Simulation summary

Crystal & Symmetry & System & Functional & Result \\
\hline
In5GaP6 & P-4m2 & +2% uniaxial strain along [001], other dimensions held & DFT (PBEsol) & energy difference ΔE with respect to the unstrained lattice 2.636 meV/atom; σ_uniaxial (tensile > 0) 1.941 GPa \\
ordered Mg0.5Zn0.5O & Pmc21 & +3% uniaxial deformation along [100], cell otherwise fixed & PET-MAD-S 1.6 (machine-learned potential) & energy difference ΔE with respect to the unstrained lattice 6.534 meV/atom; σ_uniaxial (tensile > 0) 5.807 GPa \\
SiO2 & I-4m2 & +1.5% biaxial strain in the (100) plane, other dimensions held & PET-OMat-S+D3(BJ) (machine-learned potential) & energy difference ΔE with respect to the unstrained lattice 4.595 meV/atom; mean in-plane stress σ∥ (positive = tensile) 2.288 GPa \\
ordered Hf0.5Zr0.5C & R-3m & -3.6% biaxial strain parallel to (0001), zero out-of-plane strain & SevenNet-0 (machine-learned potential) & energy difference ΔE with respect to the unstrained lattice 65.26 meV/atom; mean in-plane stress σ∥ (positive = tensile) -24.29 GPa \\